r²SCAN+U gives Li3V(HPO4)(PO4)(OH) (C2/m, no. 12) an electron density of states mass of 16 m_e, an effective density of conduction states at 300 K of 1.7e+21 per cm³, a distance to the next conduction band of its spin of 0.00 eV, a distance to the conduction bottom of the other spin of 1.26 eV, a hole mass of 19 m_e and a hole density of states mass of 13 m_e.